{"formula": "(010) Au₃LaGe surface", "sg": "Cm", "case": "9.7 Å thick film", "xc": "PBEsol", "surface energy [J/m2]": 1.07}
{"formula": "(0001) Nb₃C₂ surface", "sg": "R3̄c", "case": "12.5 Å thick film", "xc": "HSE06", "remark": "doubtful: it includes the strain energy of another functional's geometry", "surface energy [J/m2]": 3.50}
{"formula": "(100) Sc₂Se₃ surface", "sg": "P2₁/m", "case": "13.0 Å thick film", "xc": "r2SCAN", "surface energy [J/m2]": 0.67}
{"formula": "(101̄0) CuRb₂Cs₃Sb₂ surface", "sg": "R3̄m", "case": "9.0 Å thick film", "xc": "PBEsol", "remark": "doubtful: the cells may differ in a second way, such as a distortion that only some of them made, so their differences needn't come from the stated change", "surface energy [J/m2]": 0.30}
{"formula": "(110) Al₂FeRu surface", "sg": "Fm3̄m", "case": "8.3 Å thick film", "xc": "MS-PBEl", "remark": "doubtful: it includes the strain energy of another functional's geometry", "surface energy [J/m2]": 1.95}
{"formula": "(100) NiCs₂Po₂ surface", "sg": "Immm", "case": "7.9 Å thick film", "xc": "PET-MAD-S 1.6 (machine-learned potential)", "surface energy [J/m2]": 0.35}
{"formula": "Ni3ZnAl2", "sg": "P4/mmm", "case": "(110) surface, 6.1 Å film", "xc": "HISS", "remark": "doubtful: it includes the strain energy of another functional's geometry", "surface energy [J/m2]": 1.76}
{"formula": "(112̄0) Al₂CuNi surface", "sg": "R3m", "case": "8.2 Å thick film", "xc": "MACE-MPA-0 (machine-learned potential)", "surface energy [J/m2]": 1.24}
{"formula": "(010) double perovskite RhLa₂MgO₆ surface", "case": "5.6 Å thick film", "xc": "PBEsol", "surface energy [J/m2]": 1.37}
{"formula": "(110) BiAuMgTe₃ surface", "sg": "P2₁/m", "case": "7.8 Å thick film", "xc": "SevenNet-0 (machine-learned potential)", "surface energy [J/m2]": 0.06}
{"formula": "LaIrGe2Si", "sg": "I4mm", "case": "(100) surface, 6.6 Å film", "xc": "PBEsol", "surface energy [J/m2]": 1.25}
{"formula": "(110) PdCoV₂ surface", "sg": "P4/mmm", "case": "5.5 Å thick film", "xc": "HSE06", "remark": "doubtful: it includes the strain energy of another functional's geometry", "surface energy [J/m2]": 2.42}